First-principles data

an extra N atom in amorphous Ti35Si22N43, in one cell, at the highest saddle of the easiest endless path, with nearby atoms Si 1.71, Ti 1.92, Ti 2.15 Å away, without zero-point energy by DFT (r2SCAN) (remark: not checked against measurements; a most stable site has a host atom moved to another place, and a lower one may have been missed; exchange with the host's own atoms wasn't searched, and may be easier; for H in metallic glasses such barriers are mostly above the measured ones; a learned potential made the glass) => activation energy of the diffusion coefficient 3.24 eV